DFT results

- amorphous InGaZnO4 of low density (5.24 g/cm³), In atom (bonded to 5 O at 2.06 to 2.24 Å), defect-free, quenched sample 7: HSE06 on r2SCAN geometries (remark: such values missed their lab check, which had only other elements; a learned potential made the glass) ¹¹⁵In NMR quadrupolar coupling parameter C_Q 249 MHz